Ag$_2$NiO$_2$ in C2/m by r²SCAN+rVV10 -> ρ$_{calc}$ 8.65 g/cm³, ΔE vs. competing phases 26 meV atom⁻¹, E$_{coh}$ per atom 4.04 eV per atom, Fermi-level density of states 0.32 per eV per atom
Rb$_2$Cu$_2$ZrS$_4$ in C2/m by r²SCAN+rVV10 -> ρ$_{calc}$ 4.44 g/cm³, ΔE vs. competing phases -7 meV atom⁻¹, E$_{coh}$ per atom 4.43 eV per atom
Nb2P4O15 in P21 by r2SCAN -> ρ$_{calc}$ 3.09 g/cm³, ΔE vs. competing phases 15 meV atom⁻¹, E$_{coh}$ per atom 5.79 eV per atom
rock salt magnesium oxide by r²SCAN+rVV10 -> ρ$_{calc}$ 3.62 g/cm³, E$_{coh}$ per atom 5.36 eV per atom; vs expt.: density 3.58 g/cm³ (Irtran 5), cohesive energy 239 kcal/mol, or 5.18 eV per atom
Ba$_2$PtCu in P6$_3$/mmc by vdW-DF-cx -> ρ$_{calc}$ 6.38 g/cm³, ΔE vs. competing phases 34 meV atom⁻¹, Fermi-level density of states 1.11 per eV per atom
ScZr7 in Immm by r2SCAN -> ρ$_{calc}$ 6.04 g/cm³, ΔE vs. competing phases 25 meV atom⁻¹, E$_{coh}$ per atom 5.48 eV per atom, Fermi-level density of states 0.55 per eV per atom
ordered SnSe$_{0.5}$S$_{0.5}$ in Pmc2$_1$ by r²SCAN+rVV10 -> ρ$_{calc}$ 5.57 g/cm³, ΔE vs. competing phases 5 meV atom⁻¹, E$_{coh}$ per atom 3.67 eV per atom
A15 trimolybdenum silicide by r2SCAN -> ρ$_{calc}$ 9.00 g/cm³, E$_{coh}$ per atom 5.72 eV per atom, Fermi-level density of states 0.437 per eV per atom; vs expt.: density 8.9 g/cm³ (A15)
CuCd$_2$GaSe$_4$ in I$\bar{4}$2m by r2SCAN -> ρ$_{calc}$ 5.56 g/cm³, ΔE vs. competing phases 22 meV atom⁻¹, E$_{coh}$ per atom 3.02 eV per atom
ordered Mg$_{0.2}$Zn$_{0.8}$S in P3m1 by r2SCAN -> ρ$_{calc}$ 3.67 g/cm³, ΔE vs. competing phases 18 meV atom⁻¹, E$_{coh}$ per atom 3.34 eV per atom
Mn$_3$Ga$_2$Si$_3$O$_{12}$ in Ia$\bar{3}$d by r²SCAN+U -> ρ$_{calc}$ 4.75 g/cm³, ΔE vs. competing phases 8 meV atom⁻¹
Y$_3$SbO$_7$ in Cmcm by r2SCAN -> ρ$_{calc}$ 5.72 g/cm³, ΔE vs. competing phases -53 meV atom⁻¹, E$_{coh}$ per atom 6.41 eV per atom
Cs3InO3 in P21/c by r2SCAN -> ρ$_{calc}$ 5.27 g/cm³, ΔE vs. competing phases -21 meV atom⁻¹, E$_{coh}$ per atom 3.37 eV per atom
In$_8$BiAs$_7$ in F$\bar{4}$3m by r²SCAN+rVV10 -> ρ$_{calc}$ 5.86 g/cm³, ΔE vs. competing phases 24 meV atom⁻¹, E$_{coh}$ per atom 3.12 eV per atom, Fermi-level density of states 0.00 per eV per atom
Mg2CdZn2Se5 in Imm2 by r²SCAN+rVV10 -> ρ$_{calc}$ 4.57 g/cm³, ΔE vs. competing phases 21 meV atom⁻¹, E$_{coh}$ per atom 3.23 eV per atom
CeThCN in R3m by r2SCAN -> ρ$_{calc}$ 9.22 g/cm³, ΔE vs. competing phases 32 meV atom⁻¹, E$_{coh}$ per atom 6.61 eV per atom, Fermi-level density of states 0.57 per eV per atom